Computed values

ωB97M-V//r2SCAN+rVV10 with a CCSD(T) cluster correction run on trimethylsilylated α-cristobalite SiO₂(101) with 2.4 OSiMe3 and 2.4 OH per nm², etch step (*O)Si(CH3)3 + HBr(g) → (*O)SiBr(CH3)2 + CH4(g) (HBr replacing CH3), A = 1.63 nm² per surface cell (remark: r2SCAN+rVV10 missed its lab check on barriers) finished: ΔE‡ relative to the adsorbed state = 1.59 eV, ETS relative to the separated reactants = 1.23 eV, energy barrier of the back reaction from the adsorbed products = 2.57 eV, overall activation barrier including product desorption (maximum energy increase from any state to a subsequent one) = 1.59 eV